DFT results

unpassivated germanium (100) in the p(2×2) tilted-dimer structure, surface Ge atom (bonded to 3 Ge, and to O of the adsorbate; 3.2 Å below the adsorbate-free surface's top heavy atom) beside reacted O3 (split into O (on Ge) and O2 (on Ge)), coverage 0.78 × 10¹⁴ cm⁻²; r²SCAN+rVV10 (remark: other products may be lower); shortest Ge–Ge bond 2.43 Å; longest Ge–Ge bond 2.50 Å; d(Ge–O_ads) 1.90 Å